Computed values

Q: What does RPBE on rescaled r²SCAN geometries give for a free-standing 1.86 nm thick (111) film of NiSi2 (space group Fm-3m) (18 atomic layers, both faces Si-terminated and cut 0.78 Å above the next Ni layer, 300 K, current along [1-21]) (remark: not checked against measurements)?
A: The G_ball/W is 13.2 G₀/nm, the conductance per unit cross-section in the ballistic limit is 0.541 ×10¹⁵ S/m², the ballistic G/A as a fraction of the bulk value is 0.872 and the relative conductivity σ/σ_bulk (constant-τ approximation, same τ for both) is 0.649.

Task: estimate the transition-state theory on r²SCAN+rVV10 result for the reaction Ge-H* + TiCl4 → Ge-TiCl3* + HCl (ligand exchange on a hydrogen-ended surface) on H-covered Ge(100)-(2×1) at 1 ML (one H per dimer atom) (1.28 nm² cell) (remark: not checked against measurements).
Answer: log10 of the rate coefficient in s⁻¹ for crossing the barrier out of the adsorbed state at 300 °C 1.6 and log10 of the rate coefficient in s⁻¹ for crossing the barrier out of the adsorbed state at 400 °C 3.3

Q: What does r2SCAN give for the Mg_Zn–Al_Zn pair in InGaZnO4 (IGZO) (space group P2/m) (Ga and Zn ordered in rows, charge +1) (remark: such values missed their lab check, which had only other elements)?
A: The initial-state Ga 2p BE shift vs. pristine bulk (one atom at 2.8 Å from the defect center, lower-valued of 2 distinct environments there) is 0.39 eV, the initial-state Ga 2p core-level binding energy shift relative to the pristine crystal for an atom 2.8 Å from the defect center (higher value of 2 inequivalent site types at that distance) is 0.57 eV, the initial-state Zn 2p BE shift vs. pristine bulk (one atom at 3.6 Å from the defect center, lower-valued of 2 distinct environments there) is 0.37 eV, the initial-state Zn 2p core-level binding energy shift relative to the pristine crystal for an atom 3.6 Å from the defect center (higher value of 2 inequivalent site types at that distance) is 0.48 eV, the initial-state ΔBE(Ga 2p) w.r.t. perfect crystal (one atom at r = 4.3 Å from defect center, 3rd highest value of 3 site types at this r) is 0.30 eV and the Ga 2p BE shift vs. defect-free bulk in the initial-state approximation (single atom 4.3 Å from the defect centre, 2nd highest in value of 3 environments at this distance) is 0.37 eV.

Q: What does HSE06 on r²SCAN geometries give for an O atom (bonded to 1 In, 1 Ga and 2 Zn; to 2 In and 2 Zn without the defect; 2.94 Å from the defect) at interstitial H (charge +1; as a hydroxyl; nearest metals Zn at 2.3 Å, Zn at 2.3 Å, Zn at 2.7 Å, Zn at 2.7 Å and Ga at 2.8 Å) in amorphous indium gallium zinc oxide with an atomic ratio of In:Ga:Zn = 2:1:3 (remark: such values missed their lab check; a learned potential made the glass; the sign means little, as η is near 1)?
A: The ¹⁷O QCC (C_Q) is -2.09 MHz.

Q: What does HISS + transition-state theory with a kT/h prefactor give for a threefold-coordinated Si atom bonded to two O and one Si near the interface of SiO2 on Si0.75Ge0.25(110) strained to the in-plane lattice constant of Si (1.4 Å into the amorphous SiO2 from interface 1, total charge -1, reaction: Si-H + H in a bond of the channel → bare Si + H2) (remark: one path at one site in one model; the bonds that change differ from those named; the products have a lower arrangement; the same calculation in HSE06 missed its lab check)?
A: The base-10 logarithm of the reverse rate constant (s⁻¹) including zero-point energy at 125 °C is 4.7 and the base-10 logarithm of the reverse rate constant (s⁻¹) including zero-point energy at 400 °C is 8.3.

Q: What does PBEsol give for the band of the O-H stretch of weakly hydrogen-bonded OH bonded to Si (one mode per cell) at the reacting site after the step O-H* + SiMe2(NMe2)2 → O-SiMe2(NMe2)* + HNMe2 on OH-terminated α-cristobalite SiO2(101) with 4.9 single Si-OH groups per nm² (1.6 nm² cell) (remark: such values missed their lab check in r2SCAN+rVV10; the product may have lower forms)?
A: The harmonic frequency is 3534 1/cm.

Q: What does r²SCAN on PBEsol geometries give for oxygen atoms inserted at random interstitial positions in W (tungsten) (space group Im-3m) (12.0 per 100 lattice sites) (remark: not fully relaxed)?
A: The approximate relative contribution of tungsten to the PDOS at E_F is 98 % and the approximate relative contribution of oxygen to the PDOS at E_F is 2 %.

Task: estimate the r²SCAN+rVV10//rev-vdW-DF2 result for H2O(ad) + Cl(ad) → HCl(ad) + OH(ad) on IrSi(011) (Si termination, b < a < c) (remark: not checked against measurements).
Answer: ΔE_rxn (species adsorbed separately) 0.63 eV

Q: What does DLPNO-CCSD(T)/CBS//B3LYP-D4 plus ωB97M-V/SMD solvation give for HF + Ge(SiH3)3(OSiH3) → GeF(SiH3)2(OSiH3) + SiH4 (in water) (undissociated molecules at 1 mol/L in pure water, no explicit solvent) (remark: checked against only a few measurements; the continuum hydrates HF too weakly)?
A: The free-energy change ΔG from reactants to products at 25 °C is -43.5 kJ/mol.

Task: estimate the r²SCAN-D4//PBE0-D3(BJ) result for the gas-phase reaction Hf(NMe2)3(acac) → Hf(NMe2)2(acac) + NMe2 (acac: acetylacetonato) (remark: not checked against measurements).
Answer: bond strength as the dissociation enthalpy at T = 298 K 279.1 kJ/mol

Task: estimate the r²SCAN+rVV10 result for S-site Ag in free-standing 2H-MoS2 single layer.
Answer: q at E_F = E_VBM + E_g/2 0.00 e

Task: estimate the RPBE//rev-vdW-DF2 result for the reaction AlCpI2* → AlCpI* + I* on Al-terminated Al3Ti(110) (remark: no saddle was found on the path).
Answer: forward barrier on the proposed reaction coordinate, measured from the adsorbed reactant 0.00 eV and highest energy on the proposed pathway, relative to the vapour-phase reactant -1.00 eV